Computed values

- Si(100)-(2×1) with two H atoms per dimer, one at each end, B atom (in BCl2; bonded to 2 Cl, and to Si of the surface) of the adsorbed product of the step Si-H* + BCl3 → Si-BCl2* + HCl, coverage 0.85 per nm²: r2SCAN ΔSCF on r2SCAN+rVV10 geometries (remark: not checked against measurements; the product may have lower forms) initial-state component of the B 1s binding energy shift with respect to B coordinated by 3 Cl atoms in gaseous BCl$_3$ -1.37 eV